{"formula": "AlTeI", "sg": "P21/c, #14", "xc": "r2SCAN+rVV10", "elastic shear modulus [GPa]": 10, "elastic modulus (E) [GPa]": 25}
{"formula": "TiP-type ZrAs", "sg": "P63/mmc", "case": "(10-10) surface", "xc": "r2SCAN+rVV10", "WF [eV]": 4.13}
{"formula": "Rh9WTi2", "sg": "R3m, #160", "case": "Mo as a dilute alloying solute", "xc": "r2SCAN", "dissolution energy of molybdenum [eV]": -1.20, "heat of solution of molybdenum at its solubility limit [eV]": -0.16, "change in crystal volume on incorporating a single molybdenum impurity [Å³]": 0.1}
{"formula": "Al2Cu2TeS3", "sg": "C2, #5", "case": "F(i)", "xc": "r2SCAN, against HSE06's band edges", "acceptor CTL w.r.t. VBM [eV]": 0.59, "ionization energy of the deepest defect level, measured from the nearer band edge [eV]": 0.59}
{"formula": "Mn2Ge", "sg": "Pnma, #62", "xc": "r2SCAN", "elastic shear modulus [GPa]": 39, "elastic modulus (E) [GPa]": 98}
{"formula": "BiPtSb", "sg": "P213, #198", "xc": "PBEsol", "heat of formation [eV atom⁻¹]": -0.36}
{"formula": "Ga3MgCe", "sg": "I-4m2, #119", "xc": "r2SCAN+rVV10", "volume [Å3/atom]": 20.4}
{"formula": "Mn6SmGe6", "sg": "P6/mmm, #191", "xc": "r2SCAN", "volume [Å3/atom]": 14.8}
{"formula": "W8Cu3Bi4AgO32", "sg": "P-1, #2", "xc": "HSE06", "calculated band-gap energy [eV]": 2.50}
{"formula": "ZnCd4Se5", "sg": "R3m, #160", "xc": "r2SCAN+rVV10", "volume [Å3/atom]": 27.2}
{"formula": "half-Heusler BiPdY (100) surface", "xc": "RPBE", "RPBE adsorption energy of H [eV]": 0.25}
{"formula": "Zr4HfC4 (100) surface", "sg": "P-1, #2", "xc": "r2SCAN", "WF [eV]": 3.41}
{"formula": "IrSnSe", "sg": "P21/c, #14", "xc": "the study of doping limits (r2SCAN, against HSE06's band edges)", "n-type pinning energy below the CBM [eV]": -0.55, "EF − EV at the p-type doping limit [eV]": -0.33, "lower of the n-type and p-type doping limits [eV]": -0.55}
{"formula": "Nb14AgO36", "sg": "Immm, #71", "xc": "r2SCAN", "remark": "the magnetic order is undecided", "maximum local magnetic moment [μ_B]": 0.33, "magnetisation μ0M [T]": 0.02, "absolute DOS spin polarization at EF [%]": 27, "magnetic energy difference ΔE = E_other − EFM (lowest-energy other order) [meV per magnetic atom]": -5}
{"formula": "CeIr2B", "sg": "P6222", "case": "(11-22) surface", "xc": "r2SCAN", "surface formation energy [J/m2]": 1.70}
{"formula": "NiGeSb", "sg": "P21/c, #14", "xc": "r2SCAN+rVV10", "elastic shear modulus [GPa]": 61, "elastic modulus (E) [GPa]": 154}